DFT results

We ran OFR2 on BaSrSnBiO6 (F-43m) (remark: doubtful: the cell and its end members may not have kept one structure) and found that its mixing enthalpy with respect to Fm-3m Ba2SnBiO6 and Fm-3m Sr2SnBiO6 is 2.000 meV per atom.